Calculated properties

aqueous conversion of [Cd(H3SiO4)2(H2O)4] (octahedral, singlet, ligand bound by 2 O, protonated at O ×6) to [Cd(H3SiO4)2(H2O)3] (trigonal bipyramidal, singlet, ligand bound by 2 O, protonated at O ×6), balanced by liquid water; ligand, in any protonation state: silicate / LC-ωPBE-D3(BJ)/SMD//B3LYP-D4 with no outer waters (remark: not checked against measurements) / ΔG° at 25 °C: 6.1 kJ mol⁻¹
aqueous conversion of [Bi(NO3)(OH)(H2O)5]⁺ (distorted pentagonal bipyramidal, singlet, ligand bound by 1 O) to [Bi(NO3)(OH)(H2O)4]⁺ (pentagonal pyramidal, singlet, ligand bound by 1 O), balanced by liquid water; ligand, in any protonation state: nitrate / ωB97M-V/SMD//B3LYP-D4 with no outer waters (remark: not checked against measurements) / ΔG° at 25 °C: -14.1 kJ mol⁻¹
the aqueous conversion of [RuO2(C6H6O7)(H2O)] (trigonal bipyramidal, triplet, ligand bound by 1 alcohol O and 1 carboxyl O, protonated at carboxyl O ×2) to [RuO(C6H6O7)(OH)2(H2O)] (octahedral, singlet, ligand bound by 1 alcohol O and 1 carboxyl O, protonated at carboxyl O ×2), balanced by liquid water; ligand, in any protonation state: citrate / PBE0-D3(BJ)/SMD//B3LYP-D4 with no outer waters (remark: not checked against measurements) / ΔG° at 25 °C: 25.7 kJ mol⁻¹
aqueous conversion of [Hf(C4H3O5)(OH)3]²⁻ (octahedral, singlet, ligand bound by 1 alcohol O and 2 carboxyl O) to [Hf(C4H3O5)(OH)3(H2O)]²⁻ (octahedral, singlet, ligand bound by 1 alcohol O and 1 carboxyl O), balanced by liquid water; ligand, in any protonation state: L-malate / ωB97M-V/SMD//B3LYP-D4 with 12 explicit outer waters and a learned potential's vibrations (remark: not checked against measurements; unsure by about 10 kJ/mol) / ΔG° at 25 °C: 7.0 kJ mol⁻¹